Calculated properties

r2SCAN run on O8Pd3Sr2 (No. 12) finished: me* = 2.30 m0
r²SCAN+U run on BaGaO5U (No. 15) finished: me* = 4.00 m0
r²SCAN+rVV10 run on Cl2F2Fr2Hg (No. 139) finished: me* = 0.52 m0
r²SCAN+rVV10 run on C12H12CoN10O2 (No. 41) finished: me* = 8.30 m0
r2SCAN run on Dion–Jacobson layered perovskite BiNb2O7Rb finished: me* = 0.88 m0
r2SCAN run on BrCuO4Tc (No. 2) finished: me* = 6.80 m0
r2SCAN run on AgAlCaF6 (No. 163) finished: me* = 0.61 m0
r²SCAN+rVV10 run on CrK4Pu3S8 (No. 166) finished: me* = 1.60 m0
r²SCAN+U run on BaCo2O8V2 (No. 142) finished: me* = 7.60 m0
r2SCAN run on BrCs2F6Na (No. 139) finished: me* = 3.60 m0
r²SCAN+rVV10 run on HS2Sc (No. 36) finished: me* = 1.00 m0
r2SCAN run on Na2Ba4Tc2O11 (Amm2) finished: me* = 3.30 m0